Calculated properties

The neutral Fe vacancy (V_Fe) in tetragonal FePd2Au (P4/mmm, No. 123) (32 atoms per supercell) was studied in DFT (PBEsol), where its near-Fermi-level density of states (DOS, window half-width ≈ 0.4 eV) equals 0.696 states/eV per atom, its spin polarization near the Fermi level equals -47.91 %, its cell spin magnetic moment equals 26.11 Bohr magnetons and its largest single-site spin moment (m_max) equals 3.141 Bohr magnetons. Within HSE06 hybrid DFT, the neutral In vacancy (V_In) in monoclinic Ta3In2Se6 (C2, No. 5) (33 atoms per supercell) is found to have a near-Fermi-level density of states (DOS, window half-width ≈ 0.4 eV) of 0.311 states/eV per atom. Sc substituting for Ca in Ba2SrCa (F-43m) (1 in 8) was studied in r2SCAN meta-GGA, where its near-Fermi-level density of states (DOS, window half-width ≈ 0.4 eV) equals 1.415 states/eV per atom. Within r2SCAN meta-GGA, a neutral W antisite on the Ni site (W_Ni) (site 2 of 2) in tetragonal WPtNi2 (I-4m2, No. 119) (36 atoms per supercell) is found to have a near-Fermi-level density of states (DOS, window half-width ≈ 0.4 eV) of 0.696 states/eV per atom. Within HSE06 hybrid DFT, a Li atom occupying a Zn lattice site (Li_Zn) (4-fold site) in orthorhombic Sr2Zn3InAl4 (C222, No. 21) (1/9 substitution) is found to have a near-Fermi-level density of states (DOS, window half-width ≈ 0.4 eV) of 0.281 states/eV per atom. Within r2SCAN+SOC, a Ge atom occupying an Al lattice site (Ge_Al) in cubic MoAl (Fd-3m, No. 227) (1/16 substitution) (remark: doubtful: the average over energy may be far from the value at the Fermi level itself, and can even change the other way) is found to have a near-Fermi-level density of states (DOS, window half-width ≈ 0.4 eV) of 0.326 states/eV per atom. The neutral Ti vacancy (V_Ti) (next to 4 Al, 6 Cu and 4 Ti) in monoclinic Ti2CoCu3Al2 (Pm, No. 6) (32 atoms per supercell) was studied in r2SCAN meta-GGA, where its near-Fermi-level density of states (DOS, window half-width ≈ 0.4 eV) equals 0.595 states/eV per atom. Au substituting for Ag in Sc2AgAl2 (P4/mbm) (1 in 6) was studied in r2SCAN+SOC, where its near-Fermi-level density of states (DOS, window half-width ≈ 0.4 eV) equals 0.642 states/eV per atom. ScIrBi (F-43m) was studied in TPSS, where its near-Fermi-level density of states (DOS, window half-width ≈ 0.4 eV) equals 0.800 states/eV per atom. YbCu4Cd (F-43m) was studied in r2SCAN+SOC (remark: doubtful: the average over energy may be far from the value at the Fermi level itself, and can even change the other way), where its near-Fermi-level density of states (DOS, window half-width ≈ 0.4 eV) equals 1.733 states/eV per atom. The neutral Al vacancy (V_Al) (site 2 of 2) in trigonal Y9Al3N2 (P-3m1, No. 164) (28 atoms per supercell) was studied in HISS, where its near-Fermi-level density of states (DOS, window half-width ≈ 0.4 eV) equals 0.628 states/eV per atom. A Ru atom occupying an Ir lattice site (Ru_Ir) (site 1 of 2) in monoclinic Sc2Ir3Rh3B4 (P2/m, No. 10) (1/6 substitution) was studied in BEEF-vdW, where its near-Fermi-level density of states (DOS, window half-width ≈ 0.4 eV) equals 0.385 states/eV per atom and its largest single-site spin moment (m_max) equals 0.000 Bohr magnetons. Se substituting for O in ScGeO (P4/nmm) (1 in 8) was studied in OFR2, where its near-Fermi-level density of states (DOS, window half-width ≈ 0.4 eV) equals 0.223 states/eV per atom. Within r2SCAN meta-GGA, a vanadium atom occupying a Nb lattice site in tetragonal Nb2Ni9Cu (P4/mmm, No. 123) (1/8 substitution) is found to have a near-Fermi-level density of states (DOS, window half-width ≈ 0.4 eV) of 0.704 states/eV per atom. A Ni atom occupying a Cr lattice site (Ni_Cr) in rhombohedral Y2CrFe (R3m, No. 160) (1/7 substitution) was studied in HSEsol, where its near-Fermi-level density of states (DOS, window half-width ≈ 0.4 eV) equals 0.623 states/eV per atom. A K dopant on a Rb site (10-fold site) in Rb$_3$As$_2$ (C2/c) (substituted fraction x = 1/18) was studied in HSE06 hybrid DFT, where its near-Fermi-level density of states (DOS, window half-width ≈ 0.4 eV) equals 0.747 states/eV per atom. Cd substituting for Mg (next to 4 Mg and 4 Zr) in Mg2ZrRh (F-43m) (1 in 16) was studied in DFT (PBEsol), where its near-Fermi-level density of states (DOS, window half-width ≈ 0.4 eV) equals 0.825 states/eV per atom. A B atom occupying a C lattice site (B_C) (next to 6 Ti) in rhombohedral Ti2Mo2C3 (R-3m, No. 166) (1/12 substitution) was studied in DFT (PBEsol), where its near-Fermi-level density of states (DOS, window half-width ≈ 0.4 eV) equals 0.335 states/eV per atom. Within r2SCAN+SOC, Sn substituting for As (site 2 of 2) in Sc8As3Se4 (C2/m) (1 in 6) is found to have a near-Fermi-level density of states (DOS, window half-width ≈ 0.4 eV) of 0.463 states/eV per atom. Within HSE06 hybrid DFT, a Zr atom occupying a Sc lattice site (Zr_Sc) (site 2 of 2) in hexagonal LaYSc6 (P-6m2, No. 187) (16.7% Zr doping) is found to have a near-Fermi-level density of states (DOS, window half-width ≈ 0.4 eV) of 1.230 states/eV per atom. The neutral Co vacancy (V_Co) in cubic SrLaCoH6 (F-43m, No. 216) (36 atoms per supercell) was studied in HSE06 hybrid DFT, where its near-Fermi-level density of states (DOS, window half-width ≈ 0.4 eV) equals 0.077 states/eV per atom, its spin polarization near the Fermi level equals 99.98 % and its largest single-site spin moment (m_max) equals 1.203 Bohr magnetons. Within DFT (PBEsol), the neutral Zn vacancy (V_Zn) in hexagonal Mg10Zn3Ga3 (P-62m, No. 189) (32 atoms per supercell) is found to have a near-Fermi-level density of states (DOS, window half-width ≈ 0.4 eV) of 0.380 states/eV per atom. Within HSE06 hybrid DFT, orthorhombic Ti7AgC8 (Fmmm, No. 69) (short dopant–dopant distance) is found to have a near-Fermi-level density of states (DOS, window half-width ≈ 0.4 eV) of 0.204 states/eV per atom. Within r2SCAN+SOC, Sr2AuCu3Sn4 (P-4m2) is found to have a near-Fermi-level density of states (DOS, window half-width ≈ 0.4 eV) of 0.400 states/eV per atom.